Simulation summary

Ag₅Pd₅Sn₂ in Pmmm, #47, ordering with Pmmm symmetry, 33% of pairs unlike by WC (remark: doubtful: it includes the strain energy of another functional's geometry) → energy relative to the Pmmm order with 67% unlike pairs 8.941 meV/atom
Fe₂Ni₅Pd₅ in Pmm2, #25, ordering with Pmm2 symmetry, 38% of pairs unlike by PET-OMat-S (machine-learned potential) → energy relative to the Pmmm order with 67% unlike pairs 8.548 meV/atom